Simulation summary

We ran ωB97M-V//r2SCAN+rVV10 on the reaction O-H* + SiPh(OMe)3 → O-SiPh(OMe)2* + MeOH (SiPh(OMe)3 = trimethoxy(phenyl)silane) on amorphous SiO2 film surface with an areal OH density of 4.1/nm² (in-plane cell area 1.45 nm²) (remark: not checked against measurements; one patch of a glass that a learned potential made; the slab has a lower form) and found that its reaction energy (from the separated reactants to the adsorbed products) is -1.53 eV, its reaction energy (from the separated reactants to the separated products) is -1.04 eV and its desorption energy of the gaseous product is 0.49 eV.
When an O atom (bonded to 3 In and 1 Zn at 2.05 to 2.24 Å) in amorphous InGaZnO4 generated with a cooling rate of 270 K/ps (melt-quench model no. 8, without defects) is calculated with r2SCAN with semicore states (remark: such values missed their lab check; a learned potential made the glass; the sign means little, as η is near 1), the quadrupole coupling C_Q of ¹⁷O is -2.41 MHz.
We ran DFT-r2SCAN on V dopant at an Si lattice site, 1/2⟨110⟩{001} Lomer edge dislocation, in elemental silicon (Si) (space group Fd-3m, No. 227) (Burgers vector 1/2⟨110⟩, line along ⟨110⟩, glide plane (001), core structure: 5/7 ring, one defect per 15.4 Å of line) (remark: this method missed its lab check; the crystal between the cell's cores is strongly sheared) and found that its binding energy to the dislocation (positive if they attract, charge -1) is 1.15 eV and its binding energy to the dislocation (positive if they attract, charge 0) is 1.12 eV.
We ran r2SCAN ΔSCF on r2SCAN+rVV10 geometries on an N atom (in C6H18N3Sn; bonded to 2 C and Sn) of reacted Sn(NMe2)4 (split into C6H18N3Sn (on Ru) and C2H6N (on Ru)) on clean Ru(0001) (areal coverage of 0.99 per square nanometer) (remark: its lab check passed, but had no case like this; other products may be lower; the hole is probably overscreened in this small cell; a charge-transfer final state, so the main line may lie higher) and found that its core-level N 1s binding energy (from the Fermi level, calibrated to one measured line) is 398.02 eV.
We ran transition-state theory on rev-vdW-DF2//r2SCAN+rVV10 on the reaction Hf(NMe2)4 → C8H23HfN4* + H* (by C-H scission, on the surface's metal atoms; Hf(NMe2)4 = tetrakis(dimethylamido)hafnium) on Mo(110), with half a layer of O in threefold hollows (2×1) (1.12 nm² cell, gas at 10 Pa) (remark: this method missed its lab check on sticking probabilities; a lower path may exist; crowded by its periodic images; other bonds change too; with estimated vibrations) and found that its log10 of the reverse rate constant in s⁻¹ (250 °C) is 8.9 and its log10 of the reaction probability per collision (250 °C) is 0.0.
When the reaction Hf* + 4 CH3OH(g) → Hf vacancy holding 4 H + Hf(OCH3)4(g) at a top Hf atom (originally bonded to 5 O) on bare amorphous HfO2 (1.19 nm² cell) is calculated with r2SCAN+rVV10 (remark: this method missed its lab check on which materials etch; one patch of a glass that a learned potential made), the overall reaction energy per atom removed is -2.07 eV.